Calculated properties

We ran r²SCAN+rVV10 on MoOCl4 adsorbed on amorphous SiO2 with 2.1 OSiMe3 and 2.1 OH per nm² (coverage 0.69 per nm², intact) (remark: one small patch, and a learned potential made the glass; the surface is metastable, as it has a lower form) and found that its adsorbate charge state from Bader charge analysis (net charge, electron gain negative) is -0.02 e and its VL shift upon adsorption is 0.08 eV.

We ran rev-vdW-DF2 on tmm adsorbed on Ru/Si-terminated CsCl-type RuSi(110) (tmm: trimethylenemethane) and found that its sum of net atomic Bader charges over the adsorbate is -0.76 e, its work function change upon adsorption at one adsorbate per 0.97 nm² is -0.61 eV and its highest unscaled harmonic adsorbate frequency ω_max is 3083 cm-1.

We ran rev-vdW-DF2 on CCHCHCHCCCH₂CO(ads) on Rh(211) and found that its sum of net atomic Bader charges over the adsorbate is -1.01 e, its work function change upon adsorption at one adsorbate per 1.07 nm² is -0.61 eV and its highest unscaled harmonic adsorbate frequency ω_max is 3081 cm-1.

We ran rev-vdW-DF2 on surface-bound SiClCH₃ on (101̄1)-oriented hexagonal MoSi₂ with silicon termination and found that its sum of net atomic Bader charges over the adsorbate is -0.02 e, its work function change upon adsorption at one adsorbate per 1.07 nm² is -0.17 eV and its highest unscaled harmonic adsorbate frequency ω_max is 3032 cm-1.

When HfF₄/(2×2)-O/Ru(0001) with a quarter monolayer of hcp-site O (associative (non-dissociative) adsorption at 0.99 nm⁻²) is calculated with r²SCAN+rVV10, the adsorbate charge state from Bader charge analysis (net charge, electron gain negative) is -0.13 e and the adsorption-induced work function change is 0.60 eV.

We ran rev-vdW-DF2 on CH₂C(O)CHC(CH₂)O(ads) on Ni(111) and found that its sum of net atomic Bader charges over the adsorbate is -1.15 e, its work function change upon adsorption at one adsorbate per 0.85 nm² is -0.53 eV and its highest unscaled harmonic adsorbate frequency ω_max is 3086 cm-1.

We ran r²SCAN+rVV10 on acetone adsorbed on bare β-Mo2N(001) (associative (non-dissociative) adsorption at 0.69 nm⁻²) (remark: the surface is metastable, as it has a lower form) and found that its adsorbate charge state from Bader charge analysis (net charge, electron gain negative) is -0.96 e and its adsorption-induced work function change is -0.10 eV.

When atomic Si adsorbed on Si-terminated CoSi2(111) is calculated with rev-vdW-DF2, the sum of net atomic Bader charges over the adsorbate is 0.23 e, the work function change upon adsorption at one adsorbate per 1.12 nm² is -0.12 eV and the highest unscaled harmonic adsorbate frequency ω_max is 194 cm-1.

We ran r²SCAN+rVV10 on HCl/Si(111):Cl, with each top-layer Si bonded to a single Cl (associative (non-dissociative) adsorption at 0.87 nm⁻²) and found that its adsorbate charge state from Bader charge analysis (net charge, electron gain negative) is -0.01 e and its VL shift upon adsorption is 0.36 eV.

We ran rev-vdW-DF2 on adsorbed CH₂CC on Si-terminated TaSi₂(101̄2) and found that its sum of net atomic Bader charges over the adsorbate is -2.62 e, its work function change upon adsorption at one adsorbate per 1.53 nm² is -0.19 eV and its highest unscaled harmonic adsorbate frequency ω_max is 3004 cm-1.

We ran rev-vdW-DF2 on PF2 adsorbed on Al/Ni-terminated NiAl(110) and found that its sum of net atomic Bader charges over the adsorbate is -0.47 e, its work function change upon adsorption at one adsorbate per 0.94 nm² is 0.32 eV and its highest unscaled harmonic adsorbate frequency ω_max is 750 cm-1.

We ran r²SCAN+rVV10 on N adatom on clean AlN(101̄0) (coverage of 1.08 nm⁻²) and found that its adsorbate charge state from Bader charge analysis (net charge, electron gain negative) is -0.77 e, its VL shift upon adsorption is 0.55 eV and its modulus of the adsorbate's Hirshfeld-projected spin magnetic moment is 0.74 Bohr magnetons.

We ran rev-vdW-DF2 on Ir(C2H4)2 adsorbed on Si-terminated IrSi(011) (axes b < a < c) and found that its sum of net atomic Bader charges over the adsorbate is -0.40 e, its work function change upon adsorption at one adsorbate per 1.57 nm² is -0.36 eV and its highest unscaled harmonic adsorbate frequency ω_max is 3113 cm-1.

When Hf(NMe2)4 adsorbed on Ir(111), with a quarter layer of O in fcc hollows (2×2) (associative (non-dissociative) adsorption at 0.98 nm⁻²) is calculated with r²SCAN+rVV10, the adsorbate charge state from Bader charge analysis (net charge, electron gain negative) is 0.59 e and the adsorption-induced work function change is -1.61 eV.

When imidazole adsorbed on amorphous Si2N2O with 1.7 NH2, 3.4 OH and 3.4 NH per nm² (associative (non-dissociative) adsorption at 0.85 nm⁻²) is calculated with r²SCAN+rVV10 (remark: one small patch, and a learned potential made the glass; the surface is metastable, as it has a lower form), the adsorbate charge state from Bader charge analysis (net charge, electron gain negative) is 0.03 e and the VL shift upon adsorption is -0.28 eV.

When adsorbed MoO₂I₂ on Mo(321) with preadsorbed Al at 5.4 atoms/nm² (periodic surface cell of 1.11 square nanometres) is calculated with rev-vdW-DF2 (remark: it may split as it lands), the sum of net atomic Bader charges over the adsorbate is -3.06 e, the work function change upon adsorption, ΔΦ is -0.14 eV and the highest unscaled harmonic adsorbate frequency ω_max is 540 cm-1.